| formula | case | method | remark | result |
|---|---|---|---|---|
| slab model of the orthorhombic Pca21 ZrO₂ (101) surface (free-standing, 8 cation layers) | top and bottom surfaces each with 3 adsorbed NH₃ per 37 Å² cell, polar direction c | r2SCAN+rVV10 | not checked against measurements; it may have no barrier to the lower form; only metastable | cation-plane spacing d(7–8), numbered inwards from the face at the positive end of the polarisation 1.746 Å |
| slab model of the orthorhombic Pca21 Hf₀.₅Zr₀.₅O₂ (001) surface (free-standing, 8 cation layers) | polar axis ∥ c, alternating Hf/Zr planes, relaxed in-plane cell, as-cut areas, clean, +/− faces from as-cut P | r2SCAN+rVV10 | not checked against measurements; the film left that phase as it relaxed, and what it became depends on the search | cation-plane spacing d(7–8), numbered inwards from the face at the positive end of the polarisation 2.433 Å |
| unsupported 16-cation-layer HfO₂ (1̄01) slab cleaved from the monoclinic P21/c phase | without adsorbed species | r2SCAN+rVV10 | not checked against measurements | cation-plane spacing d(7–8), numbered from the outermost plane, mean of top and bottom 1.967 Å; cation-plane spacing d(8–9), numbered from the outermost plane, mean of top and bottom 1.968 Å |
| freestanding corundum-type Ga₂O₃ (α phase, R3̄c) nanosheet with (011̄2) faces and a thickness of 14 cation layers | indices defined for lattice constants 5.0, 5.0, 13.4 Å, nothing adsorbed | r2SCAN+rVV10 | not checked against measurements | cation-plane spacing d(7–8), numbered from the outermost plane, mean of top and bottom 1.528 Å |